vacancy-compensated Ga-doped Hf0.75Zr0.25O2 (monoclinic, P21/c) with 6.25% Ga on cation sites and 1.56% vacancies on O sites, zero pressure, one Hf23Zr7Ga2O63 SQS
functional: r2SCAN+rVV10
remark: not checked against measurements
shortest edge of the pseudocubic cell: 5.105 Å
middle edge of the pseudocubic cell: 5.156 Å
longest edge of the pseudocubic cell: 5.284 Å